First-principles data

| Crystal | Space group | Functional | Heat of formation [eV per atom] |
|---|---|---|---|
| Al6P4AsSb | P3m1 | PBEsol | -0.43 |